Calculated properties

DFT-r2SCAN predicts that an added Rh atom in a-GeO<sub>2</sub> (in the -1 charge state, mean over the most stable site of each cell) (remark: a learned potential made the glass) has a net Bader charge of Rh of 0.24 e and a total spin moment M<sub>tot</sub> of 0.0 μ_B.

DFT-r2SCAN gives Rh<sub>i</sub> migration in CTi (Fm-3m) a Q<sub>B</sub>(Rh, TS) from Bader charge analysis of -0.13 e, a m_Rh at the TS of 0 μ_B, a relaxation volume ΔV<sub>rel</sub> at the transition state of 22.7 Å^3, a nearest rhodium-carbon distance at the transition state of 1.84 Å and a nearest rhodium-titanium distance at the transition state of 2.23 Å.

DFT-r2SCAN predicts that Rh diffusion by exchange with a vacancy in B<sub>2</sub>Zr (P6/mmm) (occupying the Zr lattice site, associated with a missing Zr atom) has a Q<sub>B</sub>(Rh, TS) from Bader charge analysis of -0.32 e, a m_Rh at the TS of 0 μ_B, a relaxation volume ΔV<sub>rel</sub> at the transition state of 0.5 Å^3, a nearest rhodium-boron distance at the transition state of 2.25 Å and a nearest rhodium-zirconium distance at the transition state of 2.65 Å.

DFT-r2SCAN predicts that substitutional Rh on the N site in N<sub>5</sub>Ta<sub>4</sub> (I4/m) (energetically preferred site among the inequivalent ones) has a Rh Bader charge of -0.75 e, an atomic magnetic moment of rhodium of 0 μ_B, an Ω<sub>rel</sub> of 6.6 Å^3, a closest Rh-N contact of 2.44 Å and a closest Rh-Ta contact of 2.52 Å.

DFT-r2SCAN predicts that an extra Rh atom in OSG (SiCOH) with a CH3:Si ratio of 1:3 (in the +1 charge state, mean over the most stable site of each cell) (remark: the glass is a bond-switching model) has a net Bader charge of Rh of 0.72 e and a total spin moment M<sub>tot</sub> of 2 μ_B.

r²SCAN on r²SCAN+rVV10 geometries predicts that a surface Rh atom (bonded to 9 Rh, and to Cl of the adsorbate; level with the adsorbate-free surface's top heavy atom; one of 4 alike) beside the adsorbed product of the step WCl5 → WCl4* + Cl* on bare (111)-oriented rhodium surface (areal coverage of 1.01 per square nanometer) (remark: the product may have lower forms) has a Rh Bader charge (ground state) of 0.09 e, a Q<sub>Bader</sub> of Rh (final state, incl. core-hole charge) of -0.04 e and a full span of initial-state Rh 3d5/2 XPS shifts within the set of like atoms (highest − lowest) of 0.12 eV.

DFT-r2SCAN predicts that an extra Rh atom in amorphous MgSiO3 (charge 0, mean over cells) (remark: a learned potential made the glass) has a q<sub>Bader</sub>(Rh) at the starting point of migration of -0.09 e, a total spin moment at the initial state (IS) of the hop of 1 μ_B, a nearest-neighbor distance of Rh in the initial state of migration of 2.04 Å and an initial-state strain energy of the glass matrix for migration of 0.67 eV.

DFT-r2SCAN predicts that Rh diffusion by exchange with a vacancy in CMo<sub>2</sub> (Pbcn) (on the Mo site, paired with a V_Mo, axes a < c < b) has a Q<sub>B</sub>(Rh, TS) from Bader charge analysis of -0.18 e, a m_Rh at the TS of 0 μ_B, a relaxation volume ΔV<sub>rel</sub> at the transition state of -3.2 Å^3, a nearest rhodium-carbon distance at the transition state of 2.09 Å and a nearest rhodium-molybdenum distance at the transition state of 2.69 Å.

DFT-r2SCAN predicts that Rh<sub>i</sub> migration in NV<sub>2</sub> (P-31m) has a QTAIM charge of Rh in the ground-state configuration of -1.54 e, a magnetic moment of Rh in the lowest-energy state of 0 μ_B, a defect-induced volume change upon relaxation, lowest-energy state of 18.7 Å^3 and a d<sub>min</sub>(Rh-V) in the lowest-energy configuration of 2.16 Å.

DFT-r2SCAN predicts that an extra Rh atom in amorphous CaMgSi2O6 (charge 0, mean over cells' lowest sites) (remark: a learned potential made the glass) has a net Bader charge of Rh of -0.04 e and a total spin moment M<sub>tot</sub> of 1 μ_B.